First-principles data

reduced-density amorphous InGaZnO4 (ρ = 4.75 g cm⁻³), Ga atom (with a share of the trapped electrons; neighbours O at 1.88, 1.89 and 2.04 Å; nearest metal Zn at 2.87 Å; 1.6 Å from the defect) at an O vacancy (charge 0; the missing O was bonded to 1 In, 2 Ga and 1 Zn; nearest metals Ga at 1.6 Å, In at 2.1 Å, Ga at 2.2 Å, Zn at 2.5 Å and Ga at 2.9 Å) by LAK on r2SCAN geometries (remark: such values missed their lab check; a learned potential made the glass; the sign means little, as η is near 1) -> ⁷¹Ga C_Q -23.9 MHz, quadrupolar asymmetry 0.99